First-principles data

Crystal  Case  Theory  Remark  Core-level O 1s binding-energy shift (relative to its element's mean in the defect-free film, mean over the 5 sites where it's bonded to 2 In, 1 Ga and 1 Zn) [eV]  Core-level O 1s binding-energy shift (relative to its element's mean in the defect-free film, mean over the 3 sites where it's bonded to 2 In and 2 Zn) [eV]  Core-level O 1s binding-energy shift (relative to its element's mean in the defect-free film, mean over the 3 sites where it's bonded to 3 In and 1 Zn) [eV]
a-InGaZnO4 obtained at a quenching rate of 3 K ps⁻¹  random atom, pristine  HSE06 ΔSCF on r2SCAN geometries  not checked against measurements; a learned potential made the glass  -0.12  -0.42  -0.19